transition-state theory on optB88-vdW//r2SCAN+rVV10 predicts that the reaction [CHO2]* + Ru(EtCp)2 → EtCp* + [CHO2]Ru(EtCp) (Ru(EtCp)2 = bis(ethylcyclopentadienyl)ruthenium) at a full inhibitor layer of HCOOH (bound by HCOOH + OH* → CHO2* + H2O; 1.4 per nm²) on SiOCH, modeled as methylated amorphous SiO2 with 2.8 Si-CH3 and 1.4 OH per nm² (at a gas pressure of 10 Pa, in a 1.45 nm² simulation cell) (remark: not checked against measurements; from a constrained structure, not a true saddle; one patch of a glass that a learned potential made; the slab may have a lower form; with estimated vibrations) has an activation energy of the reaction from the adsorbed state, from the local Arrhenius slope at 250 °C of 3.19 eV, a base-10 logarithm of the unimolecular rate constant from the adsorbed state in s⁻¹ at 250 °C of -17.6, a log10 of the backward rate constant (s⁻¹) at 250 °C of 2.9 and a decadic logarithm of the reaction probability per incident molecule at 250 °C of -28.1.

transition-state theory on HSE06-D3(BJ)//r2SCAN+rVV10 gives the reaction OH* + BuSH → SBu* + H2O (BuSH = butanethiol) on β-Si3N4(0001) with 6.0 × 10¹⁴ cm⁻² OH and 6.0 × 10¹⁴ cm⁻² NH (at a gas pressure of 10 Pa, in a 1.50 nm² simulation cell) (remark: r2SCAN+rVV10 missed its lab check on sticking probabilities; the slab has a lower form) an activation energy of the reaction from the adsorbed state, from the local Arrhenius slope at 250 °C of 2.37 eV, a base-10 logarithm of the unimolecular rate constant from the adsorbed state in s⁻¹ at 250 °C of -11.7, a log10 of the backward rate constant (s⁻¹) at 250 °C of -2.9 and a decadic logarithm of the reaction probability per incident molecule at 250 °C of -23.6.

transition-state theory on rev-vdW-DF2//r2SCAN+rVV10 gives the reaction [C6H6N]* + Mo(PhEt)2 → [C6H6N]Mo(PhEt)* + PhEt (Mo(PhEt)2 = bis(ethylbenzene)molybdenum) at a full inhibitor layer of aniline (bound by aniline + OH* → C6H6N* + H2O; 4.5 per nm²) on amorphous Al2O3 film surface with an areal OH density of 7.2/nm² (at a gas pressure of 10 Pa, in a 1.11 nm² simulation cell) (remark: not checked against measurements; crowded by its periodic images; from a constrained structure, not a true saddle; one patch of a glass that a learned potential made; the slab has a lower form; with estimated vibrations) an activation energy of the reaction from the adsorbed state, from the local Arrhenius slope at 250 °C of 4.28 eV and a base-10 logarithm of the unimolecular rate constant from the adsorbed state in s⁻¹ at 250 °C of -29.0.

transition-state theory on optB88-vdW//r2SCAN+rVV10 gives the reaction RuCp2 → C10H9Ru* + H* (by C-H scission; RuCp2 = bis(cyclopentadienyl)ruthenium) at a full inhibitor layer of aniline (bound by aniline → C6H6N* + ½ H2; 1.9 per nm²), less one molecule per cell, on bare Ru(0001) (1.57 nm² cell, gas at 10 Pa) (remark: not checked against measurements; with estimated vibrations) an activation energy of the reaction from the adsorbed state, from the local Arrhenius slope at 250 °C of 0.81 eV, a base-10 logarithm of the unimolecular rate constant from the adsorbed state in s⁻¹ at 250 °C of 5.3, a log10 of the backward rate constant (s⁻¹) at 250 °C of 8.0 and a decadic logarithm of the reaction probability per incident molecule at 250 °C of 0.0.